Computed values

r2SCAN run on Gd3Sn in Pm-3m finished: ΔH_f = -0.54 eV atom⁻¹
r2SCAN run on orthorhombic CuNbGe in No. 62 finished: ΔH_f = -0.34 eV atom⁻¹
HSE06 run on triclinic AgLa4O7 in No. 2 finished: ΔH_f = -2.93 eV atom⁻¹
PBEsol run on cubic Cu3As finished: ΔH_f = 0.01 eV atom⁻¹ [observed: Cu3As (phase not stated): formation enthalpy = -11.715 kJ/mol (298.15 K)]
r2SCAN run on BaIr2Si2 in P21/c finished: ΔH_f = -0.96 eV atom⁻¹
r2SCAN run on tetragonal Ir3Ni in No. 139, nonmagnetic calculation finished: ΔH_f = 0.02 eV atom⁻¹
r2SCAN run on orthorhombic PdNd2O4 in No. 64 finished: ΔH_f = -2.80 eV atom⁻¹
r2SCAN+rVV10 run on tetragonal Ga2CaI6 in No. 84 finished: ΔH_f = -0.95 eV atom⁻¹
r2SCANh run on tetragonal Be16ZrGe15As32 in No. 81 finished: ΔH_f = -0.26 eV atom⁻¹
r2SCAN+rVV10 run on rhombohedral ZrLi2TeO6 in No. 146 finished: ΔH_f = -2.35 eV atom⁻¹
r2SCAN run on hexagonal Al2Mo in No. 180 finished: ΔH_f = -0.17 eV atom⁻¹
PBEsol run on NiGa5 in I4/mcm finished: ΔH_f = -0.21 eV atom⁻¹
r2SCAN0 run on cubic TaZr6LaBa8O24 in No. 221 finished: ΔH_f = -3.54 eV atom⁻¹
optB86b-vdW run on monoclinic Au2HgSe2 in No. 12 finished: ΔH_f = -0.04 eV atom⁻¹
r2SCAN run on WRu6Al5 in Cmmm finished: ΔH_f = -0.69 eV atom⁻¹
r2SCAN+rVV10 run on monoclinic GaCoLa4 in No. 15 finished: ΔH_f = -0.22 eV atom⁻¹
HSE06 run on triclinic Mg3BaGeN4 in No. 2 finished: ΔH_f = -0.73 eV atom⁻¹
r2SCANh run on monoclinic AgIrS2O8 in No. 12 finished: ΔH_f = -1.12 eV atom⁻¹
r2SCAN run on orthorhombic Rh2SrO4 in No. 59 finished: ΔH_f = -1.60 eV atom⁻¹
r2SCAN run on Co47NiGa16 in Fmm2 finished: ΔH_f = -0.02 eV atom⁻¹
r2SCAN+rVV10 run on orthorhombic PtZr in No. 63 finished: ΔH_f = -1.19 eV atom⁻¹ [observed: formation enthalpy = -190 kJ/mol]
r2SCAN+rVV10 run on MgHgSe2 in Pmn21 finished: ΔH_f = -0.83 eV atom⁻¹
r2SCAN run on hexagonal InCuDy in No. 189 finished: ΔH_f = -0.51 eV atom⁻¹
r2SCAN+U run on tetragonal CrGeO4 in No. 109 finished: ΔH_f = -1.98 eV atom⁻¹